Simulation summary

formula, case, method, minimum Cl atomic spin population (Hirshfeld), max. Hirshfeld spin on any one Cl atom
gaseous Ta(CH2SiMe3)Cl4⁻, "doublet, anion of: tetrachloro(trimethylsilylmethyl)tantalum", ωB97X-D3(BJ), 0.00, 0.07